{"formula": "aqueous [Sn(C6H5O2)(H2O)2]⁺", "case": "distorted seesaw, singlet, ligand bound by 1 phenolic O and 1 phenolic OH, protonated at coordinated phenolic O; ligand, in any protonation state: catecholate", "xc": "ωB97M-V/SMD//B3LYP-D4 with no outer waters", "Sn IAO atomic charge [e]": 1.21, "summed intrinsic-atomic-orbital charge over the catecholate ligand [e]": -0.53, "IAO group charge averaged over the water ligands [e]": 0.16, "max q_IAO(H) [e]": 0.439}
{"formula": "the transition state of the gas-phase protolysis Ta(CH3)3Cl2 + HBr → Ta(CH3)3BrCl + HCl", "case": "singlet path", "xc": "ωB97X-D3(BJ)", "distance between the Ta and Cl atoms of the bond being broken [Å]": 2.59, "breaking-bond Ta-Cl MBO": 0.59, "distance between the H and Br atoms of the bond being broken [Å]": 1.67, "breaking-bond H-Br MBO": 0.49, "bond-forming Ta···Br distance [Å]": 2.78, "BO_Mayer(Ta–Br) of the forming bond": 0.52}
{"formula": "α-AlF3(11-20)", "case": "reaction AlBr2* + F* + SiBr4(g) → AlBr3* + SiFBr3(g) at a top Al atom (originally bonded to 5 F), in-plane supercell area: 1.39 nm2", "xc": "rev-vdW-DF2//r2SCAN+rVV10", "remark": "not checked against measurements; a state may be metastable", "reaction energy of ligand uptake [eV]": 0.15}
{"formula": "reaction Mo(N(CH3)2)2* + H* → Mo(N(CH3)2)* + HN(CH3)2* on Mo/Si-terminated tetragonal MoSi2(110)", "xc": "RPBE//rev-vdW-DF2", "remark": "this method puts whole depositions too far uphill", "reaction energy at infinite separation of the adsorbed species [eV]": 0.03}
{"formula": "aqueous-phase scission of the Si-O linkage by H2PO4⁻ in the Si(CH3)2(OH)-OSi(OH)3 cluster representing an organosilicate low-κ dielectric", "case": "associative attack at 1 molar etchant, with 3 more water molecules included explicitly", "xc": "B3LYP-D4/C-PCM", "remark": "this method missed its lab check; a lower path may exist", "free energy rise between the two structures that determine the ωB97M-V barrier (25 °C) [kJ/mol]": 117.2}
{"formula": "amorphous In-Ga-Zn oxide (In:Ga:Zn = 4:1:1)", "case": "O atom (bonded to 2 In and 1 Ga; 3.06 Å from the defect) at an O vacancy with one H 3.7 Å away (charge -1; as H on metal; the missing O was bonded to 4 In; the metals nearest to the vacant site are Ga at 1.7 Å, In at 1.7 Å, In at 1.8 Å, In at 3.2 Å and Zn at 3.6 Å)", "xc": "LAK on r2SCAN geometries", "remark": "such values missed their lab check; a learned potential made the glass; it may ionize in a larger cell; metals trap two of the electrons, and in HSE06 such forms are almost never as stable as charge +1; the sign means little, as η is near 1", "NQCC C_Q for ¹⁷O [MHz]": -3.21}
{"formula": "bare (0001)-oriented Co", "case": "band of the skeletal bend at C bonded to two C, Co and N (the 3rd highest in wavenumber of 3 such; one mode per cell) at the reacting site after the step aniline → NHPh* + H* (aniline dissociates at a bond to H), slab model with a cell area of 0.8 nm²", "xc": "PBEsol", "remark": "such values missed their lab check in r2SCAN+rVV10; the product may have lower forms", "band position (harmonic approximation) [cm^-1]": 461}
{"formula": "(0001)-oriented α-Al2O3 with a hydroxylated surface (15.3 bridging OH sites/nm²)", "case": "band of the symmetric Si-C stretch of CH3 bonded to Si (one mode per cell) at the reacting site after the step O-H* + SiMe3Cl → O-SiMe3* + HCl, slab model with a cell area of 1.4 nm²", "xc": "r2SCAN+rVV10", "remark": "the product may have lower forms", "mean bond length ⟨r⟩ of the stretching bonds [Å]": 1.883, "interatomic force constant along the bond axis, from the Cartesian Hessian [eV/Å²]": 13.7}
{"formula": "BN", "sg": "F-43m", "case": "Mg on B's site next to a vacancy of N, charge +1, spin 1/2, about C3v symmetry, nucleus: Mg with 3 N at 1.91 Å, part of the defect, 2.48 Å from the atom with the most spin", "xc": "PBEsol on HSE06 geometries", "remark": "the isotropic part lacks core polarization", "²⁵Mg isotropic hyperfine coupling constant [MHz]": -38.3, "²⁵Mg axial hyperfine parameter b (A∥ = a + 2b) [MHz]": -4.74}
{"formula": "1L-NbOI2 (NbOI2-type)", "case": "at +2% strain along the halogen-bridged axis with the other axis held, uniform polarization reversal at fixed lattice", "xc": "PBEsol", "remark": "not checked against measurements", "barrier to ferroelectric switching [meV per 8-atom cell]": 0.17}
{"formula": "the aqueous oxidation of the Si-Si bond of SiH2-SiH2 in the ring SiH2(SiH2)4 (a cluster model of amorphous silicon) by H2O2", "case": "3 further explicit waters, etchant at 1 mol/L, multistep oxidation", "xc": "ωB97M-V/C-PCM//B3LYP-D4", "remark": "this method missed its lab check", "largest free energy barrier at 25 °C measured from the reactants or any preceding minimum [kJ/mol]": 139.7, "log10(k_Eyring/s⁻¹) per bond at 25 °C with 1 mol/L etchant": -11.7}
{"formula": "cubic Y2O3", "sg": "Ia-3", "case": "interstitial O, charge +1, C1 symmetry", "xc": "RPBE at r2SCAN's lattice", "length of the defect's O-O bond [Å]": 1.387}
{"formula": "Ga2O3 in the amorphous state", "case": "O atom (bonded to 3 Ga at 1.86 to 1.94 Å), defect-free quenched configuration #8", "xc": "HSE06 on r2SCAN geometries", "remark": "such values missed their lab check; a learned potential made the glass", "NQCC C_Q for ¹⁷O [MHz]": 6.87}
{"formula": "α-cristobalite SiO2(101) with 4.9 single silanols per nm²", "case": "reaction Zr-O-H* + InMe3 → Zr-O-InMe2* + CH4 (next cycle's ligand exchange; following O-H* + ZrCl4 → O-ZrCl3* + HCl and then O-ZrCl3* + H2O → O-ZrCl2(OH)* + HCl and then O-ZrCl2(OH)* + H2O → O-ZrCl(OH)2* + HCl and then O-ZrCl(OH)2* + H2O → O-Zr(OH)3* + HCl; the grafted Zr is bonded to one O and one OH of the surface), 1.63 nm² cell", "xc": "r2SCAN+rVV10", "remark": "not checked against measurements; other bonds change too", "E(separated products) − E(separated reactants) [eV]": -1.79, "reaction energy ΔE from non-interacting reactants to adsorbed products, desorption not included [eV]": -1.93, "ΔE_des (gaseous product) [eV]": 0.13}
{"formula": "oxygen vacancy in amorphous InGaZnO4", "case": "average over 8 sites, each O site surrounded by 2 Ga + 1 Zn", "xc": "HSE06", "remark": "a learned potential made the glass; not checked against measurements", "lowest single-step vacancy migration energy, charge state +2 [eV]": 0.87}
{"formula": "gaseous Ni(CO)2(NCMe)", "case": "name: (acetonitrile)dicarbonylnickel", "xc": "binary-encounter-Bethe (BEB) theory on Hartree-Fock orbitals with an ωB97M-V threshold", "remark": "not checked against measurements; its ionization threshold is unsure", "electron-impact total ionization cross section (TICS) at 8 eV [Å²]": 0.00588, "electron-impact total ionization cross section (TICS) at 10 eV [Å²]": 0.290, "electron-impact total ionization cross section (TICS) at 12 eV [Å²]": 0.621, "electron-impact total ionization cross section (TICS) at 15 eV [Å²]": 1.32, "electron-impact total ionization cross section (TICS) at 20 eV [Å²]": 3.22, "electron-impact total ionization cross section (TICS) at 30 eV [Å²]": 7.32}